DFT results

amorphous SiO2 with 4.1 OH per nm², etch step (*O)2SiF(OH) + HCl(g) → (*O)2SiClF + H2O(g) (HCl replacing OH), at a site where one Si atom starts bonded to F at 1.59, O at 1.59, O at 1.61, O at 1.63 Å, 1.45 nm² cell; transition-state theory on RPBE//r2SCAN+rVV10 (remark: r2SCAN+rVV10 missed its lab check on barriers; one patch of a glass that a learned potential made; one site of one small amorphous model; the reference surface relaxed to a lower form; the surface is metastable, as it has a lower form); lg(k/s⁻¹) at 25 °C, reactant already adsorbed: -6.8
vitreous Nb$_2$O$_5$, one H2O molecule, at one cell's bottleneck, centred 2.38 Å from the nearest atom of the undisturbed glass, closest contact H to O 1.65 Å, at the transition state; r2SCAN+rVV10 (remark: a learned potential made the glass; bonds of the glass change; for the intact gas, which may also react with the glass; a lower path may be missing); 7th highest harmonic eigenfrequency of the guest with the glass immobilised: 240 cm^-1; 8th highest harmonic eigenfrequency of the guest with the glass immobilised: 210 cm^-1